DFT results

When the gas-phase ion-pair formation e⁻ + Zn(OiPr)2 → Zn(OiPr)⁻ + OiPr⁺ (rearranged) + e⁻ is calculated with B2GP-PLYP-D3(BJ)//ωB97X-D3(BJ) (remark: not checked against measurements), the Eth (thermochemical, 0 K) is 7.63 eV. When the reaction H2(g) → H* + H* (dissociative adsorption; H goes to the Al rest atom and H to the Al adatom) at an adatom and the nearest rest atom (bare Al and bare Al) on clean AlN(0001)-2×2 with Al adatoms (1.00 nm² cell) is calculated with RPBE//r2SCAN+rVV10 (remark: not checked against measurements), the adsorption energy E_ads of the reactant (negative = exothermic) is -0.02 eV and the reaction energy relative to the separated reactants is -1.07 eV. When the reaction MoO(NH2)Cl2* → MoOCl2* + NH2* on Mo/N-terminated β-Mo2N(001) is calculated with harmonic transition-state theory on r2SCAN+rVV10//rev-vdW-DF2 (remark: the same calculation in rev-vdW-DF2 missed its lab check on barriers), the lg(k_fwd/s⁻¹) at 200 °C is -0.4, the lg(k_fwd/s⁻¹) at 300 °C is 2.0, the lg(k_fwd/s⁻¹) at 400 °C is 3.7 and the log10 of the backward rate constant in site⁻¹ s⁻¹ at 300 °C and unit coverages is 8.9. We ran ωB97M-V//PBE0-D3(BJ) on the gas-phase reaction AlEt3 + NH3 → AlEt2(NH2) + C2H6 (remark: not checked against measurements; the barrier from the reactants' complex may be much higher) and found that its single-step enthalpy barrier at 298 K from separated reactants is 12.4 kJ/mol, its one-step Gibbs free energy barrier at 298 K and 1 bar relative to the separated reactants is 58 kJ/mol, its one-step Gibbs free energy barrier at 500 K and 1 bar relative to the separated reactants is 89 kJ/mol and its one-step Gibbs free energy barrier at 700 K and 1 bar relative to the separated reactants is 119 kJ/mol. We ran LC-ωPBE-D3(BJ)/SMD//B3LYP-D4 on aqueous-phase scission of the silicon–oxygen bond in Si(OH)3-OSi(OH)3 (a molecular model for SiO2) by the F⁻ ion (1 M etchant, 4 more waters treated explicitly, associative channel) (remark: this method missed its lab check) and found that its ΔG(separated reactants → reactant complex) at 25 °C is -7.9 kJ/mol, its Gibbs free energy of the first transition state (Si-F bond formation) relative to the separated reactants at 25 °C is 28.1 kJ/mol, its G(adduct intermediate) − G(separated reactants) at 25 °C is 10.0 kJ/mol, its ΔG_TS2 relative to the free reactants (Si-O breaking, T = 25 °C) is 56.2 kJ/mol and its free energy of the product complex with respect to the isolated reactants at 25 °C is 24.4 kJ/mol. When the O_N–H_i complex in zinc-blende boron nitride (ground-state structure at each charge state q) is calculated with DD-r2SCAN (remark: not checked against measurements), the P_min (q = 0), lowest principal value of the elastic dipole tensor Pij (P > 0 for expansion) is 8.1 eV, the intermediate eigenvalue of the elastic dipole tensor in charge state 0 (positive for lattice expansion) is 8.1 eV and the largest principal value of the elastic dipole tensor in charge state 0 (positive for lattice expansion) is 18.9 eV. We ran hybrid DFT (HSE06) on w-Al0.75Sc0.25N with 6.25% O on the anion sublattice and 2.08% compensating vacancies on the cation sublattice (unstressed, disorder represented by a single Al35Sc12N45O3 quasirandom cell) and found that its piezoelectrically stiffened longitudinal sound velocity along the c axis is 9.36 km s⁻¹. We ran rev-vdW-DF2 on the dissociation of Zn(C2H5)(hfac)* into Zn(C2H5)* and hfac* on Ir(111) (hfac: hexafluoroacetylacetonate) and found that its length of the breaking Zn-O bond in the transition state is 2.31 Å, its imaginary frequency of the transition state (magnitude, rigid slab) is 39 1/cm, its total net Bader charge of the adsorbed species in the TS geometry is -0.62 e and its ZPVE correction to the forward barrier height is -0.02 eV. We ran ωB97X-D3(BJ) on gaseous SiH3(SiMe3) (name: (trimethylsilyl)silane) and found that its Si–H interatomic distance (central atom to ligand) is 1.492 Å, its distance between the Si atoms is 2.335 Å, its H-Si-H angle (at the central atom) is 108 degrees and its H-Si-Si angle (at the central atom) is 111 degrees. When the band of the antisymmetric C-H stretch of CH3 bonded to C (mixed with the antisymmetric C-H stretch of CH2 bonded to C and S; the lower in wavenumber of 2 such; one mode per cell) at the reacting site after the step EtSH → SEt* + H* (EtSH dissociates at a bond to H) on clean Cu(111) (cell covering 0.9 square nanometres) is calculated with rev-vdW-DF2 (remark: such values missed their lab check in r2SCAN+rVV10; the product may have lower forms), the harmonic frequency is 2973 1/cm. We ran RPBE on r2SCAN geometries on an extra Hg atom in amorphous Pd78Cu6Si16 (relaxed from the largest voids, mean over sites) (remark: the same calculation in r2SCAN missed its lab check; a learned potential made the glass; single hops understate the barrier to diffusion) and found that its single-hop diffusion barrier, easiest hop is 0.66 eV. We ran r2SCAN on r2SCAN+rVV10 geometries on the reaction Si-H + H2S → Si-SH + H2 of one molecule with one Si-H bond in hydrogenated amorphous silicon carbonitride (a-SiCN:H, 39 at.% H, Si36N22C28H54 cell) (at one 1.49 Å bond picked as typical, with the attacked Si bonded to H at 1.49, N at 1.74, N at 1.75 and C at 1.88 Å, and the leaving H to 1 Si) (remark: not checked against measurements; the glass is a bond-switching model) and found that its initial-state energy (molecule next to the bond) referenced to the free gas and the bare glass is 0.09 eV. We ran hybrid DFT (HSE06) on Hf2Al in I4/mcm (r2SCAN structure) and found that its Fermi velocity averaged over the Fermi surface is 4.68 ×10⁵ m/s. When interstitial O in Ti in P63/mmc (most stable site, O next to 6 Ti, O taken from H2O with release of H2) is calculated with DFT (r2SCAN) (remark: this method missed its lab check on heats of solution), the solution energy without ZPE correction is -3.57 eV and the dissolution energy including zero-point vibrational energy is -3.78 eV. When an ordered monolayer of the silanetriol C12H25F3O3Si (O-H* + R-Si(OH)3 → O-Si(OH)2R* + H2O, R = 12,12,12-trifluorododecyl) on (0001) plane of low quartz (α-SiO2) with a silanol number of 9.7 OH/nm² (all geminal) (molecular coverage 4.87 nm⁻², 1 per periodic cell) is calculated with BEEF-vdW on rev-vdW-DF2 geometries (remark: this kind of calculation missed its lab check; such changes were mostly too negative; the silanes aren't cross-linked; includes a rearrangement of the surface), the vacuum level shift ΔE_vac on coating, excluding band bending is 0.40 eV. When the point defect As_i in 2H-molybdenum diselenide in P6_3/mmc is calculated with hybrid DFT (HSE06) (remark: a lower state may be missing; a further charge may be stable; this method missed its lab check), the lowest stable charge state q is -1 e.